## Sr2IrVO6 in I4/m
r2SCAN+U results
energy relative to competing phases: 107 meV per atom

## orthorhombic Re2ZnN4 in Pbcm, orthorhombic
DFT-r2SCAN results
energy relative to competing phases: -92 meV per atom

## orthorhombic MoO3 in P21212, orthorhombic
DFT-r2SCAN results
energy relative to competing phases: 6 meV per atom

## Sc3AsS3 in I4132
DFT-r2SCAN results
energy relative to competing phases: 15 meV per atom